DFT results

AlB2-type lutetium diboride
functional: PET-OMAD-S (machine-learned potential)
min. optical phonon freq. at Γ (imag. as negative): 236.2 1/cm

NaN3 (space group R-3m), +0.8% biaxial strain in the (0001) plane
functional: PBEsol
min. optical phonon freq. at Γ (imag. as negative): 124.9 1/cm

ScInAlN3 (space group P3m1)
functional: PBEsol
min. optical phonon freq. at Γ (imag. as negative): 131.9 1/cm
average electronic part of the relative permittivity: 8.224
directionally averaged lattice thermal conductivity κL at 300 K: 9.008 W/m-K
κL perpendicular to c at 300 K: 9.698 W/m-K
κL along the c axis at 300 K: 7.627 W/m-K
κl,avg (300 K, no isotope scattering): 9.013 W/m-K

AgCuAl (space group P3m1, No. 156)
functional: LDA
min. optical phonon freq. at Γ (imag. as negative): 86.38 1/cm